With RPBE on rescaled r2SCAN geometries, we obtain for a free-standing wire, 0.48 nm across and running along [001], of Mo2N (I4_1/amd, no. 141) (12 atoms per unit cell, composition Mo8N4) a density of states at the Fermi level of 0.738 states/(eV atom).